With ωB97X-D3(BJ), we obtain for the reactant complex of the gas-phase protolysis Al(C2H5)2I + HI → Al(C2H5)I2 + C2H6 (singlet) an entropy at 298 K and 1 bar relative to the separated reactants of -128.9 J/(mol K) and a total Hirshfeld charge on the first reactant's atoms of -0.25 e.